We ran PET-OMat-S (machine-learned potential) on Cr3MoB4 (chromium molybdenum boride) (Cm) and found that its formation energy is -0.49 eV/atom.
When intermetallic CaAu2Zn5 (Immm) is calculated with DFT (PBEsol), the formation energy is -0.30 eV/atom.
When AlGaMgSe2TeS (P1) is calculated with DFT (LDA), the formation energy is -0.83 eV/atom.
When UTcC2 (uranium technetium carbide) (Pnma) is calculated with SevenNet-0 (machine-learned potential), the formation energy is -0.27 eV/atom.
When Ga3InTeSe3 (Cm) is calculated with DFT (LDA) (remark: doubtful: it includes the strain energy of another functional's geometry), the formation energy is -0.45 eV/atom.
We ran hybrid DFT (HSE06) on intermetallic AuAgIn4 (P4/mmm) (remark: doubtful: it includes the strain energy of another functional's geometry) and found that its formation energy is -0.15 eV/atom.
We ran DFT (PBEsol) on cesium hexafluorobromate (R-3m) and found that its formation energy is -1.62 eV/atom.
We ran MACE-MPA-0 (machine-learned potential) on intermetallic Ta3NbCo8 (Imm2) and found that its formation energy is -0.21 eV/atom.
We ran DFT (LDA) on intermetallic HfTiPdCu (P4mm) (remark: doubtful: it includes the strain energy of another functional's geometry) and found that its formation energy is -0.38 eV/atom.
When FrSnTe3 (francium tin telluride) (P-1) is calculated with PET-MAD-S 1.6 (machine-learned potential), the formation energy is -0.58 eV/atom.
We ran hybrid DFT (HSE06) on CaPd4Ga6 (P-6m2) and found that its formation energy is -0.71 eV/atom.
When PbHfO3 (Ima2) is calculated with SevenNet-l3i5 (machine-learned potential), the formation energy is -2.51 eV/atom.